First-principles data

[DFT (r2SCAN)] Rb4TeSe in P4/mmm, #123: E_f = -1.2 eV per atom
[DFT (LDA)] NbPt3 in P6_3/mmc, #194 (remark: doubtful: it includes the strain energy of another functional's geometry): E_f = -0.7 eV per atom
[PBEsol+D3(BJ)] KNa2As in Fm-3m, #225: E_f = -0.5 eV per atom
[DFT (LDA)] Ca2CdZnO4 in I-42m, #121 (remark: doubtful: it includes the strain energy of another functional's geometry): E_f = -2.3 eV per atom
[DFT (LDA)] Hg2SnPbAs4 in I-42m, #121: E_f = 0.1 eV per atom
[PET-OMAD-S (machine-learned potential)] WTaGeSi3 in Cm, #8: E_f = -0.4 eV per atom
[DFT (LDA)] Mo2Ge in P4/nmm, #129: E_f = 0.0 eV per atom
[DFT-PBEsol] Sc2O3 in R-3c, #167: E_f = -3.6 eV per atom; vs experiment: Sc2O3 (Ia-3): formation enthalpy -1910.6 kJ/mol
[DFT-PBEsol] Au3In2Sn in R32, #155: E_f = -0.1 eV per atom
[r2SCAN+SOC] TlAlF4 in P4/mmm, #123: E_f = -3.2 eV per atom
[AM05] TiMoSi2 in Immm, #71 (remark: doubtful: it includes the strain energy of another functional's geometry): E_f = -0.5 eV per atom
[r2SCAN+rVV10+SOC] Hf3Cu2Ag in Cmm2, #35 (remark: doubtful: it includes the strain energy of another functional's geometry): E_f = -0.1 eV per atom
[DFT (LDA)] Sr2Mg3O5 in Immm, #71 (remark: doubtful: it includes the strain energy of another functional's geometry): E_f = -3.0 eV per atom
[DFT (r2SCAN)] Hf2Zr2O in P-3m1, #164: E_f = -1.1 eV per atom
[DFT-PBEsol] Mg2CdN2 in C2/m, #12: E_f = -0.4 eV per atom
[DFT-PBEsol] VW2NbSi8 in P4/mmm, #123: E_f = -0.5 eV per atom
[DFT-PBEsol] BiGaS3 in P2_1/m, #11: E_f = -0.5 eV per atom
[SCAN] Ga2AlBP4 in Amm2 (remark: doubtful: it includes the strain energy of another functional's geometry): E_f = -0.4 eV per atom
[DFT (LDA)] Sc2InY2N5 in I4mm (remark: doubtful: it includes the strain energy of another functional's geometry): E_f = -1.8 eV per atom
[SOGGA] MgHfAu2 in Fm-3m: E_f = -0.6 eV per atom
[DFT (r2SCAN)] CuSnAs in P6_3mc, #186: E_f = 0.1 eV per atom
[hybrid DFT (HSE06)] Cs2PbZn2Se3S in Cm, #8: E_f = -1.0 eV per atom
[DFT (LDA)] YAgZnAl2 in I4mm, #107: E_f = -0.4 eV per atom
[DFT (r2SCAN)] half-Heusler TaIrGe: E_f = -0.7 eV per atom